DFT results

We ran hybrid DFT (HSE06) on C on Si's site next to interstitial F in alpha-quartz SiO2 [P3221] (remark: some electrons of C_Si–F_i(-3) may be the host's own; C_Si–F_i(-3) may not be converged; C_Si–F_i can rearrange into a lower defect; shallow levels aren't counted) and found that its lower limit of the stable charge-state range is -3 e.

When the lithium–lutetium complex (Li_i–Lu_Hf) in monoclinic hafnium(IV) oxide [P2_1/c, No. 14] is calculated with hybrid DFT (HSE06) (remark: some electrons of Lu_Hf–Li_i(-2) may be the host's own; shallow levels aren't counted), the lower limit of the stable charge-state range is -2 e.

We ran hybrid DFT (HSE06) on P on Si's site next to a vacancy of Si in HfSiO4 [I41/amd] (remark: P_Si–v_Si(-5) has rearranged away from the named sites; P_Si–v_Si(-5) may not be converged; P_Si–v_Si can rearrange into a lower defect; shallow levels aren't counted) and found that its lower limit of the stable charge-state range is -5 e.

When the vacancy–beryllium complex (Va_B–Be_B) in h-boron nitride [P6_3/mmc, No. 194] is calculated with hybrid DFT (HSE06) (remark: Be_B–v_B(-4) may not be converged; Be_B–v_B can rearrange into a lower defect; shallow levels aren't counted), the lower limit of the stable charge-state range is -4 e.

When the yttrium–yttrium complex (Y_Zr–Y_Zr) in monoclinic zirconium(IV) oxide is calculated with hybrid DFT (HSE06) (remark: shallow levels aren't counted), the lower limit of the stable charge-state range is -2 e.